Simulation summary

A surface Ge atom (bonded to 4 Ge; 2.9 Å below the surface's top heavy atom; one of 8 alike) of Ge(100)-(2×1) with one OH and one H coadsorbed on each dimer in a non-alternating arrangement along the row was studied in r²SCAN+rVV10, where its minimum bond distance r_min(Ge–Ge) equals 2.44 Å and its Ge-Ge bond length (max) equals 2.47 Å.